DFT results

crystal; symmetry; method; average volume per atom [Å³ per atom]
YFe4As12; Im-3; r2SCAN; 16.7